Simulation summary

zinc-blende GaAs [F-43m], Os atom occupying a Ga lattice site, overall spin moment 0 μB when the defect charge is +1, 1 μB when it is 0 by HISS => ΔQ (+1/0) 2.56 amu^½ Å, maximum atomic displacement between charge states +1 and 0 0.13 angstrom
bixbyite In2O3, Se atom occupying an O lattice site, overall spin moment 0 μB when the defect charge is +6, 1 μB when it is +5 by hybrid DFT (HSE06) (remark: it has rearranged away from the named sites; one charge is never the lowest (negative U); an unsure charge correction) => ΔQ (+6/+5) 7.58 amu^½ Å, maximum atomic displacement between charge states +6 and +5 1.30 angstrom
α-quartz SiO2, B–Ge complex (B_Si–Ge_Si), spin state with total moment 1 μB for defect charge -2 and 0 μB for defect charge -3, metastable form of the defect at charge -2 by HISS (remark: it has rearranged away from the named sites; one charge is never the lowest (negative U); the pair isn't bound at some charges; an unsure charge correction) => ΔQ (-2/-3) 2.74 amu^½ Å, maximum atomic displacement between charge states -2 and -3 0.27 angstrom
4H-SiC [P6_3mc], vanadium atom occupying a Si lattice site complexed with H in an interstitial position, hexagonal Si site, spin moment 2 μB in charge state 0 and 1 μB in charge state -1, metastable in charge state 0 by hybrid DFT (HSE06) => ΔQ (0/-1) 2.96 amu^½ Å, maximum atomic displacement between charge states 0 and -1 1.54 angstrom